crystal; symmetry; system; lab value; theory; remark; result
NbWSSe3; #31; Cl substitutional on S (Cl_S), site fraction 1/4; -; LDA; -; mean density of states in a window of roughly ±0.4 eV centred on EF 0.397 states/eV per atom
Hf6Zn5CoN2; #166; far configuration; -; PBEsol+DMFT; -; "largest lasting magnetic moment of any d shell in the paramagnetic regime 0.127 μ_B; largest instantaneous d-shell magnetic moment 1.447 μ_B"
Ni2Cu; #15; (110) surface plane, slab thickness = 10.7 Å; -; HSE06; doubtful; vacuum work function 4.11 eV
Nb4V2C3; #157; (10-10) surface plane, slab thickness = 18.2 Å; -; r2SCAN+rVV10; -; mean density of states in a window of roughly ±0.2 eV centred on EF 0.535 states/eV per atom
Ni3Au3InSn5; #156; -; -; PBEsol; -; mean density of states in a window of roughly ±0.4 eV centred on EF 0.441 states/eV per atom
PdCu4; #12; Au substitutional on Pd (Au_Pd), site fraction 1/6; -; vdW-DF3-opt1; -; mean density of states in a window of roughly ±0.4 eV centred on EF 0.318 states/eV per atom
TiRh2Pd; #123; neutral Ti antisite on the Pd site (Ti_Pd), 32-atom supercell, referenced to the pure elements; -; rev-vdW-DF2; doubtful: it includes the strain energy of another functional's geometry; defect formation enthalpy ΔHf -0.69 eV
SrRhBi; #11; (010) surface plane, slab thickness = 9.0 Å; -; optB88-vdW; -; mean density of states in a window of roughly ±0.2 eV centred on EF 0.725 states/eV per atom
β-MgMoO4; C2/m; -; formation enthalpy = -329.9 kcal/mol (298 K); WC; doubtful: it includes the strain energy of another functional's geometry; E_form -2.33 eV atom⁻¹
NaBeP; #194; -; -; HSE06; -; atomic volume 17.1 Å^3/atom
HfZr3Co4Zn4; #8; -; -; PET-OMat-S (machine-learned potential); -; E_form -0.37 eV atom⁻¹
TaTi3Pt2Al6; #156; -; -; PBEsol; -; "power reflection coefficient at 589 nm 55.71 %; index of refraction at 589 nm 3.043; extinction coefficient at 589 nm 3.337; index of refraction at 193 nm 1.570; extinction coefficient at 193 nm 2.534"